{"formula": "ScInGe2O7", "sg": "C2, No. 5", "xc": "DFT-PBEsol", "mean electron mass [m_e]": 0.37}
{"formula": "SrCaTiSnO6", "sg": "I-4, No. 82", "xc": "DFT-PBE", "mean electron mass [m_e]": 0.66}
{"formula": "Sr2CaMoO6", "sg": "Fm-3m, No. 225", "xc": "DFT (r2SCAN)", "remark": "doubtful", "mean electron mass [m_e]": 0.90}
{"formula": "ZrPtS2Se2", "sg": "Pm, No. 6", "xc": "PBE+D3(BJ)", "mean electron mass [m_e]": 0.51}